DFT results

* Na2PbSn4Zn (space group P1), temperature: 600, bands: hse06, carriers: holes, doping: 19: AMSET without the carriers' screening of phonons (r2SCAN's bands fitted to HSE06's, with spin-orbit coupling) hole POP scattering rate at 600 K (undoped crystal) 19.9 per ps, thermoelectric power from AMSET for 10¹⁹ holes/cm³ at 600 K 354 μV K⁻¹
* In2IrPd (space group P4/mmm): r²SCAN bulk modulus K 162 GPa
* KTcO3 (space group Pm-3m): r2SCAN+rVV10 G 126 GPa, tensile modulus 315 GPa
* Ho4Sb3 (space group I4/mmm): isotropic Eliashberg theory in r2SCAN T_c obtained from the isotropic Eliashberg equations with the r²SCAN functional 0.2 K
* In3Ti5 (space group P63/mcm), (10-11) face: r²SCAN electron work function 3.99 eV
* STl (space group Fm-3m), (1 0 0) face: r²SCAN surface formation energy 0.24 J/m2
* Ga2GeN4Zn (space group I-4), (1 1 0) face: r²SCAN (remark: may be polar) surface formation energy 2.19 J/m2
* PW (space group P-6m2): r2SCAN, from the Fermi surface average plasma frequency ω_p 6.00 eV
* MnAlSi (space group F222): r2SCAN+rVV10 ρ 4.98 g/cm3, atomization energy per atom 4.26 eV atom⁻¹
* IrO6Sc3 (space group R-3): r2SCAN+rVV10 ρ 6.04 g/cm3, formation energy ΔE_cp relative to the most competing phases 79 meV atom⁻¹, atomization energy per atom 6.81 eV atom⁻¹
* F2MgO2Sn (space group Pmmm): r²SCAN ρ 5.05 g/cm3, formation energy ΔE_cp relative to the most competing phases 31 meV atom⁻¹, atomization energy per atom 4.89 eV atom⁻¹
* Li2O8PbSrV2 (space group P-4): r²SCAN calculated E_g (direct) 3.47 eV
* Cs2NaO9P3 (space group R3), temperature: 300: Boltzmann equation in r2SCAN average phonon broadening relative to mode frequency at 300 K from the BTE with the r2SCAN functional 12.20 %
* Ca4Sc3N5 (space group R-3m): r²SCAN ρ 3.04 g/cm3, formation energy ΔE_cp relative to the most competing phases 87 meV atom⁻¹, atomization energy per atom 5.15 eV atom⁻¹, DOS at the Fermi level 0.11 per eV per atom
* wurtzite OZn, (11-20) face: r²SCAN surface formation energy 1.17 J/m2
* CuPd2Sn (space group P4/mmm): r²SCAN width of the photon-energy interval showing hyperbolic behaviour 0.00 eV, chroma 5, CIELAB L* 81, CIELAB a* 0.00, b* value 5, smallest principal plasma frequency ħω_p 5.67 eV
* OV (space group Pm-3m), double counting: following, bands: r2scan, kelvin: 600: r2SCAN+DMFT at 600 K sensitivity of the electrical resistivity to a factor-of-ten decrease in the assumed scattering rate 76 %
* ordered Cd0.5Zn0.5GeP2 (space group I-4): r²SCAN magnetization M 0.00 μB/atom
* F6PdPt (space group R-3): time-dependent r2SCAN main peak position of the TDDFT energy-loss function 33.1 eV
* Se4Sn2Zr (space group C2/m): HSE06 calculated energy gap 1.19 eV
* Ba7O24Ru8 (space group Pm-3m), (1 1 1) face: r²SCAN surface formation energy 0.99 J/m2
* Bi2SSe2 (space group Pnma): derived from AMSET without the carriers' screening of phonons (r2SCAN's bands fitted to HSE06's, with spin-orbit coupling), and from the phonons' Boltzmann equation (r2SCAN+rVV10) maximum n-type thermoelectric figure of merit at 600 K (κ_L scaled from 300 K) 0.43
* Br3In (space group P-3): r²SCAN ρ 4.67 g/cm3, atomization energy per atom 2.59 eV atom⁻¹ [experiment: Br3In (C2/m): cohesive energy = 2.59 eV per atom (heats of formation); Br3In (monoclinic, C2/m): density = 4.74 g/cm³]
* O4PtV (space group Pmc21): r2SCAN+U (remark: the magnetic order is undecided) magnetization M 0.00 μB/atom